Computed values

According to r²SCAN, a Zn atom (bonded to 3 O and 1 H; to 4 O without the defect; 1.93 Å from the defect) at an O vacancy holding one H (charge +1; as H on metal; the missing O was bonded to 1 Ga and 3 Zn; nearest metals Ga at 1.8 Å, Zn at 2.0 Å, Zn at 2.5 Å, Zn at 2.7 Å and Ga at 3.2 Å) in a-GaZnO (Ga:Zn = 1:5) (remark: such values missed their lab check; a learned potential made the glass) has a ⁶⁷Zn NMR quadrupolar coupling parameter C_Q of -38.1 MHz and an EFG asymmetry parameter η of 0.49.
According to r²SCAN, a Zn atom (neighbours O at 1.94, 2.05, 2.16 and 2.19 Å; H at 1.66 Å; nearest metal In at 3.09 Å; 1.66 Å from the defect) at an O vacancy holding one H (charge -1; as H on metal; the missing O was bonded to 1 In, 1 Ga and 1 Zn; nearest metals Ga at 1.5 Å, In at 1.8 Å, Zn at 2.1 Å, In at 3.6 Å and In at 3.6 Å) in amorphous In-Ga-Zn oxide (In:Ga:Zn = 2:1:1) (remark: such values missed their lab check; a learned potential made the glass; it may ionize in a larger cell; metals trap two of the electrons, and in HSE06 such forms are almost never as stable as charge +1) has a ⁶⁷Zn NMR quadrupolar coupling parameter C_Q of -27.6 MHz and an EFG asymmetry parameter η of 0.89.
According to LAK on r2SCAN geometries, a Zn atom (bonded to 4 O and 1 H; to 5 O without the defect; 2.23 Å from the defect) at interstitial H (charge -1; as H on metal; nearest metals Ga at 1.6 Å, Zn at 2.2 Å, Zn at 2.8 Å, Ga at 2.9 Å and Ga at 3.0 Å) in a-GaZnO (Ga:Zn = 5:1) (remark: such values missed their lab check; a learned potential made the glass; usually not the lowest form at this charge) has a ⁶⁷Zn NMR quadrupolar coupling parameter C_Q of -27.2 MHz.
According to r2SCAN with semicore states, a Zn atom (bonded to 4 O at 1.90 to 2.10 Å) in a-GaZnO (Ga:Zn = 1:1) (sample 8, generated by quenching, no defect introduced) (remark: such values missed their lab check; a learned potential made the glass) has a ⁶⁷Zn NMR quadrupolar coupling parameter C_Q of 23.2 MHz.
At the LAK on r2SCAN geometries level, a Zn atom (bonded to 5 O; 3.13 Å from the defect) at an O vacancy holding one H (charge -1; as H on metal; the missing O was bonded to 1 In, 1 Ga and 1 Zn; nearest metals Zn at 1.5 Å, In at 2.1 Å, Ga at 2.5 Å, Zn at 3.3 Å and Zn at 3.4 Å) in In-Ga-Zn oxide (amorphous, 5:1:3 metal atomic ratio) (remark: such values missed their lab check; a learned potential made the glass; it may ionize in a larger cell; metals trap two of the electrons, and in HSE06 such forms are almost never as stable as charge +1) shows a ⁶⁷Zn NMR quadrupolar coupling parameter C_Q of 20.2 MHz.
At the LAK on r2SCAN geometries level, a Zn atom (bonded to 4 O; 3.65 Å from the defect) at an O vacancy holding one H (charge +1; as H on metal; the missing O was bonded to 1 Ga and 2 Zn; nearest metals Ga at 1.8 Å, Zn at 1.9 Å, Zn at 2.4 Å, Zn at 3.3 Å and Zn at 3.4 Å) in amorphous Ga-Zn oxide (Ga:Zn = 1:2) (remark: such values missed their lab check; a learned potential made the glass; the sign means little, as η is near 1) shows a ⁶⁷Zn NMR quadrupolar coupling parameter C_Q of 24.0 MHz.
At the LAK on r2SCAN geometries level, a Zn atom (bonded to 4 O; 3.94 Å from the defect) at an O vacancy (charge +2; the missing O was bonded to 1 Ga and 2 Zn; nearest metals Zn at 2.1 Å, Zn at 2.3 Å, Ga at 2.9 Å, Zn at 3.1 Å and Zn at 3.2 Å) in In-Ga-Zn oxide (amorphous, 1:1:4 metal atomic ratio) (remark: such values missed their lab check; a learned potential made the glass) shows a ⁶⁷Zn NMR quadrupolar coupling parameter C_Q of -11.2 MHz.
At the LAK on r2SCAN geometries level, a Zn atom (bonded to 5 O at 1.96 to 2.20 Å) in a-InZnO (In:Zn = 1:1) (sample 5, generated by quenching, no defect introduced) (remark: such values missed their lab check; a learned potential made the glass) shows a ⁶⁷Zn NMR quadrupolar coupling parameter C_Q of -15.7 MHz.
According to r²SCAN, a Zn atom (neighbours O at 1.97, 2.00, 2.16 and 2.17 Å; H at 1.76 Å; nearest metal Zn at 2.66 Å; 1.76 Å from the defect) at an O vacancy holding one H (charge -1; as H on metal; the missing O was bonded to 2 In and 2 Zn; nearest metals Zn at 1.9 Å, In at 1.9 Å, Zn at 2.4 Å, In at 2.6 Å and Zn at 3.0 Å) in a-InZnO (In:Zn = 1:2) (remark: such values missed their lab check; a learned potential made the glass; it may ionize in a larger cell; metals trap two of the electrons, and in HSE06 such forms are almost never as stable as charge +1; the sign means little, as η is near 1) has a ⁶⁷Zn NMR quadrupolar coupling parameter C_Q of 15.2 MHz and an EFG asymmetry parameter η of 0.98.
According to r2SCAN with semicore states, a Zn atom (bonded to 4 O at 1.94 to 2.02 Å) in In-Ga-Zn oxide (amorphous, 2:1:3 metal atomic ratio) (sample 7, generated by quenching, no defect introduced) (remark: such values missed their lab check; a learned potential made the glass) has a ⁶⁷Zn NMR quadrupolar coupling parameter C_Q of -16.4 MHz.
At the LAK on r2SCAN geometries level, a Zn atom (bonded to 4 O; 2.28 Å from the defect) at interstitial H (charge +1; as a hydroxyl; nearest metals Zn at 2.3 Å, Ga at 2.4 Å, Zn at 2.8 Å, Ga at 3.0 Å and Ga at 3.1 Å) in a-GaZnO (Ga:Zn = 2:1) (remark: such values missed their lab check; a learned potential made the glass; the sign means little, as η is near 1) shows a ⁶⁷Zn NMR quadrupolar coupling parameter C_Q of -28.0 MHz.
According to r²SCAN, a Zn atom (bonded to 4 O; 3.42 Å from the defect) at interstitial H (charge -1; as a hydroxyl; nearest metals Zn at 2.4 Å, Zn at 2.7 Å, Zn at 2.7 Å, In at 2.8 Å and In at 2.9 Å) in a-InZnO (In:Zn = 1:3) (remark: such values missed their lab check; a learned potential made the glass; it may ionize in a larger cell; metals trap two of the electrons, and in HSE06 such forms are almost never as stable as charge +1; includes a lasting rearrangement of the glass) has a ⁶⁷Zn NMR quadrupolar coupling parameter C_Q of -18.9 MHz and an EFG asymmetry parameter η of 0.73.